Simulation summary

crystal	space group	case	theory	remark	result
Zr4V2C3	P31m	-	DFT (PBEsol)	-	formation energy per atom -0.48 eV atom⁻¹
ZrMnCoGe	F-43m	(001)-plane biaxial strain: -1.5%	SevenNet-0 (machine-learned potential)	-	frequency of the lowest Γ-point optical mode (negative values denote imaginary frequencies) 81.93 cm⁻¹
CdI2-type VTe2	-	+6.75% shear, axes [1-100] and [11-20]	r2SCAN+D3(BJ)	doubtful	frequency of the lowest Γ-point optical mode (negative values denote imaginary frequencies) 101.5 cm⁻¹
MgSc2SeS2Te	P1	-	hybrid DFT (HSE06)	-	calculated minimum direct band gap 2.719 eV
RbOsF6	R-3m	-	hybrid DFT (HSE06)	-	density 4.579 g/cm^3; mean nearest-neighbour distance 2.024 Å; a-axis length 7.875 Å; unit-cell edge length c 7.893 Å; ⟨dNN⟩ (Os site, 6-fold coordination) 1.879 Å
La3RuZn2	P4/mmm	-	vdW-DF-cx	-	mean density of states in a window of roughly ±0.2 eV centred on EF 1.099 states/eV per atom
Ag4S3O3	P1	(100)-plane biaxial strain: +2%	DFT (r2SCAN)	-	longest Ag–neighbour distance in the first coordination sphere 2.364 Å; ε⊥ (normal to the (100) plane) -3.645 %
Au2HgSiSe2Te2	Fmm2	-	hybrid DFT (HSE06)	-	calculated band gap Eg 0.21 eV
LuNbS4	I41/a	-	hybrid DFT (HSE06)	-	calculated band gap Eg 1.43 eV
Ni2In-type MnCoGe	-	-	PBEsol+DMFT	-	largest screened d-shell local moment in the paramagnetic phase 3.137 μB; max. instantaneous d moment 3.379 μB
Ca2SnSe3	P-3m1	-	PET-OMAD-S (machine-learned potential)	-	elastic tensor component C44 42.14 GPa; Hill-averaged Poisson ratio 0.253; vL (polycrystal) 4.417 km/s; aggregate shear-wave velocity VS 2.540 km/s; Debye temperature derived from elastic moduli 283.7 K
MgYAlPb2	P3m1	-	LDA+U	-	mean atomic volume 26.2 Å³ per atom